DFT results

Compound; Space group; System; Functional; Remark; Result
tetragonal Co6SnTeSe; I4mm; no spin; DFT-r2SCAN; -; "DOS near EF (about ±0.4 eV) 1.165 states/eV per atom; energy relative to the ferromagnetically initialized state 156.9 meV per Co atom"
triclinic ordered Hf0.5Ti0.5NbSeTe3; P1; -; r2SCAN+D3(BJ); -; DOS near EF (about ±0.4 eV) 0.547 states/eV per atom
monoclinic In2GaAs3; C2/m; -; PBEsol+D3(BJ); -; DOS near EF (about ±0.4 eV) 0.329 states/eV per atom
Ir3Cd7; Im-3m; -1.5% biaxial strain in the (111) plane, other dimensions held; DFT-PBEsol; -; "DOS near EF (about ±0.4 eV) 0.497 states/eV per atom; strain energy Es 5.979 meV atom⁻¹; average in-plane stress (tensile positive) -3.196 GPa"
orthorhombic ordered CaNbSn0.5Ge0.5; Cmcm; +1% uniaxial strain along [010]; SCAN+rVV10; -; DOS near EF (about ±0.4 eV) 0.596 states/eV per atom
tetragonal ordered Sr0.5Ca0.5Ni4Sn2; I422; +1.6% biaxial strain in the (110) plane; TPSS; -; DOS near EF (about ±0.4 eV) 0.735 states/eV per atom
orthorhombic ZrFeOs2B2; Cmmm; spins parallel; DFT-HSE06; -; "DOS near EF (about ±0.4 eV) 0.264 states/eV per atom; spin polarization P close to the Fermi level 17.29 %; highest spin magnetic moment among all atomic sites 2.391 Bohr magnetons"
VMnPt4Al2; P4mm; +1.5% shear strain between [100] and [001]; DFT-PBEsol; -; "DOS near EF (about ±0.4 eV) 0.685 states/eV per atom; highest spin magnetic moment among all atomic sites 3.598 Bohr magnetons; strain energy Es 0.900 meV atom⁻¹; τ_shear 1.359 GPa"
HfNb2MoS8; Imm2; -; r2SCAN+D3(BJ); -; DOS near EF (about ±0.4 eV) 0.597 states/eV per atom
Ga; R-3m; -2.25% biaxial strain in the (0001) plane; DFT-r2SCAN; -; "DOS near EF (about ±0.4 eV) 0.194 states/eV per atom; average in-plane stress (tensile positive) -2.874 GPa"
monoclinic HfSn3S4Se2Te2; Cm; -0.8% biaxial strain in the (001) plane; rev-vdW-DF2; -; "DOS near EF (about ±0.4 eV) 0.279 states/eV per atom; strain energy Es 0.705 meV atom⁻¹; average in-plane stress (tensile positive) -0.485 GPa"
monoclinic Al3P2As; C2/m; Immm order; DFT-HSE06; -; DOS near EF (about ±0.4 eV) 0.241 states/eV per atom
cubic MgIn5O8; F-43m; -; LAK; -; DOS near EF (about ±0.4 eV) 0.078 states/eV per atom
orthorhombic AuCu2GeTe4; Fmm2; -; DFT-r2SCAN; -; DOS near EF (about ±0.4 eV) 0.424 states/eV per atom
orthorhombic Mo2Ga3Si; Fdd2; on the lattice of V2Ga3Si; DFT-PBEsol; -; DOS near EF (about ±0.4 eV) 0.390 states/eV per atom
tetragonal LaMnPtGe2; I-4m2; -3% biaxial strain in the (001) plane, other dimensions held; DFT-r2SCAN; -; "DOS near EF (about ±0.4 eV) 0.393 states/eV per atom; highest spin magnetic moment among all atomic sites 3.871 Bohr magnetons; strain energy Es 30.08 meV atom⁻¹; average in-plane stress (tensile positive) -8.640 GPa"
TaWFe4; P-3m1; -; GAM; -; "DOS near EF (about ±0.4 eV) 0.947 states/eV per atom; spin polarization P close to the Fermi level 5.63 %; highest spin magnetic moment among all atomic sites 2.641 Bohr magnetons"
trigonal ordered InP0.5As0.5; P-3m1; -; DFT-PBEsol; -; DOS near EF (about ±0.4 eV) 0.398 states/eV per atom
orthorhombic LiMgCu12Al2; Imm2; -; DFT-PBEsol; -; DOS near EF (about ±0.4 eV) 0.271 states/eV per atom
L21 CrNi2Al; -; -; DFT-PBEsol; -; "DOS near EF (about ±0.4 eV) 1.000 states/eV per atom; spin polarization P close to the Fermi level 17.94 %; highest spin magnetic moment among all atomic sites 2.408 Bohr magnetons"
trigonal TiReS4; P-3m1; -; r2SCAN+rVV10; -; "DOS near EF (about ±0.4 eV) 0.547 states/eV per atom; spin polarization P close to the Fermi level 14.48 %; highest spin magnetic moment among all atomic sites 0.500 Bohr magnetons"
triclinic NbZrW2C4; P-1; -; r2SCAN+rVV10+SOC; -; DOS near EF (about ±0.4 eV) 0.360 states/eV per atom
monoclinic MnFe3B4; Cm; -; DFT-HSE06; -; "DOS near EF (about ±0.4 eV) 0.250 states/eV per atom; spin polarization P close to the Fermi level -21.03 %; highest spin magnetic moment among all atomic sites 2.918 Bohr magnetons"
orthorhombic Ca2Co2Cu; Immm; spins parallel; N12; -; "DOS near EF (about ±0.4 eV) 1.022 states/eV per atom; spin polarization P close to the Fermi level -36.30 %; highest spin magnetic moment among all atomic sites 0.896 Bohr magnetons"
monoclinic CoSn; P21/c; -; DFT-r2SCAN; doubtful: the average over energy may be far from the value at the Fermi level itself, and can even change the other way; DOS near EF (about ±0.4 eV) 0.488 states/eV per atom
La3Te4; I-43d; +2% uniaxial strain along [110], other dimensions held; optB88-vdW; doubtful: the result may owe much to the strain of another method's geometry; DOS near EF (about ±0.4 eV) 0.941 states/eV per atom
orthorhombic Fe3Ir2PdNi6; Pmm2; +2.4% biaxial strain in the (001) plane; DFT-r2SCAN; -; "DOS near EF (about ±0.4 eV) 0.698 states/eV per atom; spin polarization P close to the Fermi level -32.53 %; highest spin magnetic moment among all atomic sites 3.231 Bohr magnetons"
MgAu4Sb2; P42/mnm; -; r2SCAN-L; -; DOS near EF (about ±0.4 eV) 0.287 states/eV per atom
orthorhombic Ti3Ru3IrPt2Sn3; Imm2; -; DFT-PBEsol; doubtful: the average over energy may be far from the value at the Fermi level itself, and can even change the other way; DOS near EF (about ±0.4 eV) 0.391 states/eV per atom
cubic Mo4MnGaSe8; F-43m; -1% biaxial strain in the (111) plane; DFT-PBEsol; -; "DOS near EF (about ±0.4 eV) 0.453 states/eV per atom; spin polarization P close to the Fermi level -73.61 %; highest spin magnetic moment among all atomic sites 2.685 Bohr magnetons; strain energy Es 1.671 meV atom⁻¹; average in-plane stress (tensile positive) -1.347 GPa"
CoZr4N5; I4/m; spins alternating (110) planes; DFT-PBEsol; -; "DOS near EF (about ±0.4 eV) 0.351 states/eV per atom; highest spin magnetic moment among all atomic sites 2.016 Bohr magnetons; energy relative to the ferromagnetically initialized state 29.55 meV per Co atom"
LaPt2Ge2; I4/mmm; -; DFT-PBEsol; -; DOS near EF (about ±0.4 eV) 0.645 states/eV per atom